Calculated properties

[r²SCAN] tetragonal Ni4Ir intermetallic (I4/m, no. 87): stiffness matrix element C16 = -38.9 GPa
[r2SCAN+U] triclinic Y4NiMn3O12 (yttrium nickel manganese oxide) (P-1, no. 2): stiffness matrix element C44 = 110 GPa, stiffness matrix element C55 = 83.4 GPa, stiffness matrix element C66 = 86.8 GPa, stiffness matrix element C14 = 2.8 GPa, stiffness matrix element C15 = 4.8 GPa, stiffness matrix element C16 = 2.7 GPa
[r²SCAN] rhombohedral MgNi6Al8 intermetallic (R-3, no. 148): stiffness matrix element C15 = 0.0 GPa
[r²SCAN] monoclinic Hf3SnO8 (hafnium tin oxide) (P2, no. 3): stiffness matrix element C11 = 308 GPa, stiffness matrix element C12 = 172 GPa, stiffness matrix element C13 = 170 GPa, stiffness matrix element C22 = 263 GPa, stiffness matrix element C23 = 90.2 GPa, stiffness matrix element C33 = 321 GPa